MgMn₂SnO₆ (space group R3) by r2SCAN+U shifted to the HSE06 gap -> calculated energy difference ΔE (absorption onset minus band gap) 0.14 eV, direct absorption onset at α = 10 μm⁻¹ 1.91 eV, absorption coefficient at 589 nm from direct transitions 40 per μm, ideal solar cell efficiency for a 0.5 μm thick absorber with direct absorption only 24.8 %
Y₄CAsS₂ (space group I4/mmm) by r2SCAN -> average interband dielectric loss factor ε″ over the 800–2500 nm band 3.8
BaAuGe (space group P6₃/mmc) by r2SCAN -> electric field gradient Vzz at Ba -9.24 ×10²¹ V/m², Ba quadrupolar asymmetry parameter ηQ 0.00, Ba NQCC (absolute value) 52.7 MHz, maximum barium nuclear quadrupole resonance (NQR) frequency 26.4 MHz, electric field gradient Vzz at Ge -6.78 ×10²¹ V/m², Ge quadrupolar asymmetry parameter ηQ 0.00
C₉H₇Br₂NO₂ (space group Cc) by r2SCAN+rVV10 shifted to the HSE06 gap -> refractive index along the b axis at 589 nm 1.68, principal refractive index at 589 nm (41° from a) 1.87, principal index of refraction at λ = 589 nm with vibration direction 38° from c 1.98
Mg₃CuSi₂ (space group Pnma) by r2SCAN -> N(EF) 0.34 per eV per atom
CuMn₂Fe₃(PO₄)₆ (space group P1) by r2SCAN+U -> ΔEf -2.1 eV atom⁻¹
BaSrHfZrO6 (space group P21) by r2SCAN shifted to the HSE06 gap -> direct absorption onset at α = 1 μm⁻¹ 5.41 eV, calculated energy difference ΔE (absorption onset minus band gap) 0.21 eV, direct absorption onset at α = 10 μm⁻¹ 5.84 eV, absorption coefficient at 589 nm from direct transitions 0.00 per μm, ideal solar cell efficiency for a 0.5 μm thick absorber with direct absorption only 0.0 %
Mn9(PO4)8 (space group P-1) by r2SCAN+U -> electron effective mass at 16° from the b axis 21 m0, CB effective mass me* at 22° from the a* direction 25 m0
C₁₀H₁₀O₄S₂ (space group P1̄) by r2SCAN+rVV10 -> number of 3p electrons per sulfur atom in filled states 3.9, normalized first moment of the occupied S 3p projected density of states about the VBM -3.39 eV
CrPaO₅ (space group C2) by r2SCAN shifted to the HSE06 gap -> refractive index along the b axis at 589 nm 2.65, index of refraction along c at a wavelength of 589 nm 2.74, refractive index at 589 nm normal to the bc plane 3.41
Ti6WGa5 (space group C2/m) by r2SCAN -> ΔEf -0.4 eV atom⁻¹
YPd₃ (space group P6₃/mmc) by r2SCAN -> σ_abs/V for a small spherical nanoparticle in water at λ = 400–700 nm 11 μm²/μm³, σ_abs/V for a small spherical nanoparticle in water at λ = 700–1350 nm 6.1 μm²/μm³
CsLiCl2F8 (space group C2/m) by r2SCAN -> energy above the convex hull 44 meV atom⁻¹, energy of cohesion 2.48 eV atom⁻¹, density ρ 3.06 g cm⁻³
V8Sn (space group I4/mmm) by r2SCAN (remark: metallic, and in good metals electrons carry most of the heat) -> Pugh ratio (K/G) 2.56, vl 6.03 km/s, transverse elastic wave velocity vt 3.05 km/s, average sound velocity 3.42 km/s, Debye temperature θD 420 K, glass limit of κ_lat 1.1 W m-1 K-1
AgCu2TeO6 (space group C2/c) by r2SCAN+U -> magnetic moment per atom 0.0 μB/atom
SrSnWO₆ (space group P3̄1c) by r2SCAN shifted to the HSE06 gap -> direct absorption onset at α = 1 μm⁻¹ 4.29 eV, calculated energy difference ΔE (absorption onset minus band gap) 0.20 eV, direct absorption onset at α = 10 μm⁻¹ 4.85 eV, absorption coefficient at 589 nm from direct transitions 0.00 per μm, ideal solar cell efficiency for a 0.5 μm thick absorber with direct absorption only 0.0 %